HSE12 gives monoclinic Hf3WPd4Si4 in Pm a calculated band gap of 0.0 eV.
r²SCAN gives tetragonal CoPt(001) in I4_1/amd (9.4 Å film) a calculated band gap of 0.0 eV. Measurements on bulk CoPt (phase not stated) find a band gap of 0 eV (metallic, no gap).
r2SCAN+D3(BJ) gives rhombohedral Cd4HgSe2Te3(010) in R3m (6.7 Å film) a calculated band gap of 1.6 eV.
r2SCAN+D4 gives monoclinic Al2NP in Cm a calculated band gap of 0.5 eV.
HSE06 gives tetragonal Co4Pt5Ni(110) in P4/mmm (7.5 Å film) a calculated band gap of 0.0 eV.
HSE06 gives orthorhombic Ba2PbF6(001) in Immm (6.4 Å film) a calculated band gap of 5.7 eV.
rVV10 predicts that orthorhombic Cu2GeSeTe2 in Imm2 has a calculated band gap of 0.0 eV.
HSE03 gives YPd2Sb in P63/mmc a calculated band gap of 0.0 eV.